Li2Pd2Se (Pn-3m, no. 224)
functional: r²SCAN
magnetic moment: 0.00 μB per atom

NaZr3Nb6N6S6 (P-31m, no. 162)
functional: PBEsol
magnetic moment: 0.00 μB per atom

Li2Mg3Ge2Se8 (P-4, no. 81)
functional: r²SCAN
magnetic moment: 0.00 μB per atom

BaThO3 (R3c, no. 161)
functional: r²SCAN+rVV10
magnetic moment: 0.00 μB per atom

ordered CdSiAs1.5P0.5 (C2, no. 5)
functional: B3LYP
magnetic moment: 0.00 μB per atom